[DFT-LDA] Se₄SnTi in P3m1, trigonal, neutral Snᵢ defect, 24-atom cell, from the pure elements (remark: doubtful: it includes the strain energy of another functional's geometry): formation enthalpy = -0.05 eV
[PET-OMat-S (machine-learned potential)] Al₃Ga₂In₃N₈ in P3m1, trigonal, neutral V_N defect (site 6 of 8), 48-atom cell, from the pure elements: formation enthalpy = 2.38 eV
[rev-vdW-DF2] ordered SnS₁.₇₅Se₀.₂₅ in P1, triclinic, neutral Se_Sn defect (site 4 of 4), 24-atom cell, from the pure elements: formation enthalpy = 1.95 eV
[DFT-LDA] MoSe₂, neutral V_Mo defect in a sheet, 36-atom cell, Se-rich (remark: doubtful: it includes the strain energy of another functional's geometry): formation enthalpy = 4.20 eV
[DFT (PBE)] WMo3S8 in Imm2, neutral Mo vacancy (site 2 of 2), 24-atom cell, from the pure elements (remark: doubtful: it includes the strain energy of another functional's geometry): formation enthalpy = 6.50 eV
[rev-vdW-DF2] WMoSe2Te2 in P-6m2, neutral Te-on-W antisite, 24-atom cell, from the pure elements: formation enthalpy = 4.22 eV
[DFT (PBE)] AlO₃Sc in R3c, rhombohedral, neutral V_Al defect, 40-atom cell, from the pure elements (remark: doubtful: it includes the strain energy of another functional's geometry): formation enthalpy = 11.87 eV
[DFT (r2SCAN)] BaClK₃Se₂ in P4/mmm, tetragonal, neutral Kᵢ defect, 28-atom cell, from the pure elements (remark: doubtful: it includes the strain energy of another functional's geometry): formation enthalpy = 1.01 eV
[DFT (r2SCAN)] NaSbTe₂ in R-3m, rhombohedral, neutral Te_Na defect, 28-atom cell, from the pure elements: formation enthalpy = 2.50 eV
[DFT (PBE)] AlInN₃Y in P3m1, trigonal, neutral Alᵢ defect, 24-atom cell, from the pure elements: formation enthalpy = 4.62 eV
[DFT (PBEsol)] MnP in Pnma, orthorhombic, neutral P_Mn defect, 32-atom cell, P-rich: formation enthalpy = 1.48 eV
[vdW-DF-cx] Al₈MoTi₃ in Imm2, orthorhombic, neutral Ti_Al defect (site 1 of 8), 24-atom cell, from the pure elements (remark: doubtful: it includes the strain energy of another functional's geometry): formation enthalpy = 0.01 eV
[DFT (r2SCAN)] Ba₂O₆PbTi in Fm-3m, cubic, neutral Pb_Ba defect, 30-atom cell, from the pure elements (remark: doubtful: it includes the strain energy of another functional's geometry): formation enthalpy = 4.44 eV
[DFT (r2SCAN)] AlC₄Nb₆Si in P-6m2, hexagonal, neutral V_Al defect, 48-atom cell, from the pure elements: formation enthalpy = 2.89 eV
[PBE+D3(BJ)] S₂SeZn₃ in P2₁, monoclinic, neutral Se_S defect (site 2 of 2), 24-atom cell, from the pure elements: formation enthalpy = 0.51 eV
[optB86b-vdW] Al2PAs in R3m, neutral As-on-Al antisite (next to 1 As and 3 P), 28-atom cell, from the pure elements (remark: doubtful: it includes the strain energy of another functional's geometry): formation enthalpy = 2.61 eV